First-principles data

- tetragonal Sc4CS3 [#139], (100) surface plane, film thickness 5.0 Å: PBEsol γ_surf 0.7 J/m2
- Y2RuIn3 [P63/mmc], (10-10) surface, 15.0 Å film: LDA (remark: doubtful: it includes the strain energy of another functional's geometry) γ_surf 1.2 J/m2
- orthorhombic NbW2Mo [#71], (010) surface plane, film thickness 6.7 Å: AM05 (remark: doubtful: it includes the strain energy of another functional's geometry) γ_surf 3.5 J/m2
- Hf3Pd2NiGaAl2 [Amm2], (010) surface, 6.1 Å film: mBEEF (remark: doubtful: it includes the strain energy of another functional's geometry) γ_surf 2.1 J/m2
- GaNbO4 [P2/c], (001) surface, 12.4 Å film: LDA (remark: doubtful: it includes the strain energy of another functional's geometry) γ_surf 1.6 J/m2
- Hf2ZrN2 [R3m], (11-20) surface, 9.6 Å film: r²SCAN γ_surf 2.4 J/m2
- tetragonal Mg6AuGa [#139], (100) surface plane, film thickness 9.8 Å: PBEsol γ_surf 0.7 J/m2
- rhombohedral HfTi3C2N2 [#160], (11-20) surface plane, film thickness 4.6 Å: HSE12 (remark: doubtful: it includes the strain energy of another functional's geometry) γ_surf 3.6 J/m2
- tetragonal Zn7Al [#139], (100) surface plane, film thickness 5.8 Å: HSE06 (remark: doubtful: it includes the strain energy of another functional's geometry) γ_surf 0.9 J/m2
- rhombohedral CdS [#160], (11-20) surface plane, film thickness 8.2 Å: HSE06 γ_surf 0.4 J/m2
- tetragonal Cs2NbSeCl5 [#107], (100) surface plane, film thickness 10.9 Å: HSE12 (remark: doubtful: it includes the strain energy of another functional's geometry) γ_surf 0.1 J/m2
- NaNiO2 [P21/c], (110) surface, 11.7 Å film: HSE06 γ_surf 1.3 J/m2
- orthorhombic Zr2TaGe6 [#21], (001) surface plane, film thickness 13.9 Å: r²SCAN γ_surf 1.6 J/m2
- tetragonal TaRh4Al5 [#123], (110) surface plane, film thickness 4.2 Å: SG4 (remark: doubtful: it includes the strain energy of another functional's geometry) γ_surf 2.2 J/m2
- rhombohedral Sn2Se3 [#167], (10-11) surface plane, film thickness 8.7 Å: r²SCAN γ_surf 0.3 J/m2
- tetragonal YScRhPt [#99], (110) surface plane, film thickness 4.7 Å: PET-OMAD-S (machine-learned potential) γ_surf 1.2 J/m2